First-principles data

Crystal & Space group & Theory & Volume [Å³ per atom] \\
\hline
BaCuCmO₂(BO₃) & P4bm & r²SCAN & 12.6 \\
C₂₈H₃₄CdN₆O₁₀ & P-1 & r2SCAN+rVV10 & 9.0 \\